Simulation summary

Formula	Space group	measured	Theory	Result
FeSi2	Cmce	smallest direct gap = 0.87 eV (β, 77 K, optical measurements)	PBEsol	computed smallest valence-to-conduction band separation at the same k-point 0.79 eV
calcite calcium carbonate	-	formation enthalpy = -1206.9 kJ/mol (298 K)	revTPSS	formation energy -2.26 eV atom⁻¹
GdPd3	Pm-3m	-	B3LYP	spin contribution to the Gd magnetic moment 7.02 Bohr magnetons
B19 TiPt	Pmma	-	rev-vdW-DF2	formation energy -0.94 eV atom⁻¹